DFT results

At the SCAN level, BaSr2Ca3As6 in #155 shows an excess enthalpy over a mechanical mixture of P-6m2 BaCaAs2 and P-6m2 SrCaAs2 of 6.912 meV atom⁻¹.